Calculated properties

| formula | symmetry | system | theory | result | experimental value |
|---|---|---|---|---|---|
| AlCNSi | P3m1, no. 156 | +1.2% biaxial strain in the (0001) plane | HSE06 | calculated minimum direct band gap 5.272 eV | - |
| In2GaAlP4 (indium gallium aluminum phosphide) | Pm, no. 6 | -3% uniaxial strain along [010] | HSE06 | calculated minimum direct band gap 1.706 eV; strain-induced change in total energy 7.609 meV per atom; tension-positive uniaxial stress -3.567 GPa | - |
| B3N2P | Imm2, no. 44 | - | HSE06 | calculated minimum direct band gap 1.677 eV | - |
| Be3Se5TeZn3 | P3m1, no. 156 | - | B3PW91 | calculated minimum direct band gap 2.187 eV | - |
| NaAlH4 | Cmcm | - | DD-RSH-CAM | calculated minimum direct band gap 8.116 eV | - |
| In2Al3As5 (indium aluminum arsenide) | R3m, no. 160 | - | r2SCANh+SOC | calculated minimum direct band gap 1.590 eV | - |
| Si | P21/m, no. 11 | - | BLYP | calculated minimum direct band gap 0.483 eV | Si (diamond, Fd-3m): smallest direct gap 3.4 eV (approximate) |
| BeHPSr | P3m1, no. 156 | on the lattice of CaBePH | HSE06 | calculated minimum direct band gap 3.170 eV | - |
| cubic CaF6Hf | - | - | LDA | calculated minimum direct band gap 7.349 eV | - |
| CsK4CuO2Se | P4/mmm | +1.5% uniaxial strain along [001] | HSE06 | calculated minimum direct band gap 2.559 eV | - |
| Al3GaP3Sb | Amm2, no. 38 | - | HSE06 | calculated minimum direct band gap 1.135 eV; orientationally averaged effective hole mass (harmonic average) 0.222 m₀ | - |
| Mg3NBi | Pm-3m | at 10 GPa | PBEsol+D3(BJ) | calculated minimum direct band gap 0.935 eV | - |